formula	symmetry	case	functional	remark	result	measured
tetragonal AIS	-	Ti dopant on an In site (TiIn), 1 in 10	r2SCAN50	doubtful	calculated largest energy gap near the Fermi level 4.315 eV	undoped AgInS2 (chalcopyrite, I-42d): band gap = 1.9 eV
YScAgCu intermetallic	P4mm	-	r2SCAN	-	cell length a 3.396 Å; lattice constant c 7.023 Å	-
SrAg4Zn intermetallic	P-6m2	-	r2SCAN-L	-	density of states within about 0.4 eV of the Fermi energy 0.400 states/eV per atom	-
cadmium tin zinc telluride (CdSnZn2Te4)	I-4	-	HSE06	-	formation energy -0.4 eV per atom	-